We ran r2SCAN ΔSCF on r2SCAN+rVV10 geometries on a C atom (bonded to N and 2 C; one of 2 alike) of intact adsorbed benzotriazole on bare monoclinic HfO2(-111) (coverage 0.76 per nm²) (remark: its lab check passed, but had no case like this; at best metastable, as a reacted form is lower) and found that its C 1s BE (vs. E_vac of the adsorbate-free surface, one-point calibration to experiment) is 291.96 eV.
When a C atom (bonded to H, O and 2 C) of intact adsorbed GaMe2(OiPr) on α-cristobalite SiO₂(101) with 4.9 Q³ silanols/nm² (coverage 0.61 per nm²) is calculated with PBEsol ΔSCF on r2SCAN+rVV10 geometries (remark: its lab check passed, but had no case like this), the C 1s BE (vs. E_vac of the adsorbate-free surface, one-point calibration to experiment) is 291.87 eV.